{"compound": "pair of neutral Sr and Y atoms in vacuum", "system": "lowest-lying electronic state obtained", "method": "scalar-relativistic r²SCAN", "energy of the next electron configuration found above the lowest (2 Å apart) [eV]": 0.32, "energy of the next electron configuration found above the lowest (2.2 Å apart) [eV]": 0.01, "energy of the next electron configuration found above the lowest (2.4 Å apart) [eV]": 0.16, "energy of the next electron configuration found above the lowest (2.6 Å apart) [eV]": 0.21, "energy of the next electron configuration found above the lowest (2.8 Å apart) [eV]": 0.42, "energy of the next electron configuration found above the lowest (3 Å apart) [eV]": 0.53}